harmonic transition-state theory on r2SCAN+rVV10//rev-vdW-DF2 predicts that the decomposition of surface-bound (CH3)2NNH2 to surface-bound CH3N(CH2)NH2 and H on Mo(110) with 10.7 coadsorbed O atoms per nm² (surface cell area 1.12 nm²) (remark: the same calculation in rev-vdW-DF2 missed its lab check on clean surfaces' barriers; the layer has a lower arrangement that the search missed; the barrier may be too high, as the path starts above the reactants' lowest state; the layer rearranges into a higher form than its reference, and a lower one may exist; any barrier to entering the layer is left out; may be too fast, as any rise to the separated fragments isn't counted) has a log10 of the reaction probability per collision from the gas (300 °C, if the layer doesn't block it) of -1.0.
r2SCAN ΔSCF gives a defect pair of the oxygen vacancy and the hydrogen interstitial (V<sub>O</sub>–H<sub>i</sub>) in cubic scandium oxide (charge -1, atom: O with 4 Sc at 2.02 to 2.12 Å, 2.3 Å from the defect) (remark: such values missed their lab check) a core-level O 1s binding-energy shift (relative to the perfect crystal) of -0.43 eV, an initial-state part of the O 1s shift (relative to the perfect crystal) of -0.39 eV and a final-state (screening) part of the O 1s shift (relative to the perfect crystal) of -0.04 eV.
r2SCAN ΔSCF on r2SCAN+rVV10 geometries predicts that an O atom (in C5H4F3O2, which has no bond to the surface; bonded to C; accepting 2 H bonds from N; one of 2 alike) of reacted trifluoroacetylacetone (enol) (split into C5H4F3O2 (with no bond to the surface) and H (on N)) on β-Si<sub>3</sub>N<sub>4</sub>(0001) (6.0 NH<sub>2</sub>/nm², 6.0 NH/nm²) (coverage 0.67 per nm²) (remark: its lab check passed, but had no case like this; other products may be lower) has a core-level O 1s binding energy (from the vacuum level of the adsorbate-free surface, calibrated to one measured line) of 534.99 eV.
DD-r2SCAN predicts that a defect pair of gallium on a lattice site and platinum on a lattice site (Ga<sub>Si</sub>–Pt<sub>Si</sub>) in silicon-I (in its lowest form at each charge) (remark: the spin is unsure) has a relaxation volume (charge -1, Fermi level at the valence band top) of 1.1 Å³, a relaxation volume (charge -1, Fermi level at the conduction band bottom) of 3.9 Å³, a slope of the formation energy with tensile biaxial strain in the (001) plane (charge -1, Fermi level at the valence band top, minimum over orientations) of -90 meV/%, a slope of the formation energy with tensile biaxial strain in the (001) plane (charge -1, Fermi level at the valence band top, maximum over orientations) of 31 meV/%, a slope of the formation energy with tensile strain under uniaxial stress along [110] (charge -1, Fermi level at the valence band top, minimum over orientations) of -138 meV/% and a slope of the formation energy with tensile strain under uniaxial stress along [110] (charge -1, Fermi level at the valence band top, maximum over orientations) of 54 meV/%.